First-principles data

HSE06 hybrid DFT gives Ag7Cu2(001) in P-1 (film thickness 12.0 Å) a theoretical Eg of 0.00 eV.
v2-sregTM predicts that Ag4In5 in C2/m has a theoretical Eg of 0.00 eV.
r2SCAN meta-GGA predicts that the (11-20) surface of FrRhF6 in R-3 (12.0 Å film) has a net magnetic moment μ of 0.25 Bohr magnetons per atom.
rev-vdW-DF2 predicts that HfTiS2Se2 in Pm has a ΔHf of -1.41 eV per atom.
PET-OMat-S (machine-learned potential) gives Nb2CoRuAl in C2/c a mean atomic volume of 15.6 Å3/atom.
WC predicts that Rh2AsBi(100) in P2_1/c (film thickness 7.6 Å) has a N(E) within ~0.2 eV of EF of 0.700 states/eV per atom.
HSE06 hybrid DFT gives a substitutional copper impurity at the zinc site (CuZn) in ilmenite-type ZnGeO3 in R-3 (substituted fraction x = 1/8) a theoretical energy of the lowest unoccupied state relative to the highest occupied state of 3.203 eV, a net spin magnetization integrated over the cell of 1 Bohr magnetons and a highest spin magnetic moment among all atomic sites of 0.808 Bohr magnetons.
WC predicts that Ru2GeSi in Fm-3m has a N(E) within ~0.2 eV of EF of 0.178 states/eV per atom and a mean Fermi velocity ⟨vF⟩ of 8.463 10⁵ m/s.